| crystal | system | method | strain energy [meV per atom] | axial stress under uniaxial loading (tensile positive) [GPa] |
|---|---|---|---|---|
| Dion–Jacobson layered perovskite CsLaNb2O7 | +2% uniaxial strain along [100], other dimensions held | PET-MAD-S 1.6 (machine-learned potential) | 4.157 | 4.221 |